CuIr2La2 [Immm, no. 71] by DFT (r2SCAN) → absorption of a small sphere in water (400 to 700 nm) 12 μm²/μm³, absorption of a small sphere in water (700 to 1350 nm) 5.8 μm²/μm³
Zr2ScYAs4 [P2/m, no. 10] by DFT (r2SCAN) → band centre from the Fermi level (filled shells, As 4s) -11.53 eV, electrons per atom (filled shells, As 4p) 3.9, band centre from the Fermi level (filled shells, As 4p) -3.53 eV